crystal	case	theory	remark	result
aq. HO2⁻ oxidation of SiF3-SiH2SiH3 (Si-Si bond, Si cluster model)	3 extra explicit H2O, [etchant] = 1 M, multistep oxidation pathway	ωB97M-V/C-PCM//B3LYP-D4	this method missed its lab check; the change with temperature is unreliable; another path, with a much lower barrier, may be taken instead	log10 of the Eyring rate constant per bond (s⁻¹) at 80 °C and 1 M etchant 2.4
the aqueous cleavage of the Si-O bond of Si(OH)3-OSi(NH2)3 (a cluster model of silicon oxynitride) by water (helped by H3PO4)	3 further explicit waters, etchant at 1 mol/L, associative path	PBE0-D3(BJ)/SMD//B3LYP-D4	this method missed its lab check; the change with temperature is unreliable	log10 of the Eyring rate constant per bond (s⁻¹) at 80 °C and 1 M etchant -0.7; log10 of the Eyring rate constant per bond (s⁻¹) at 160 °C and 1 M etchant 1.7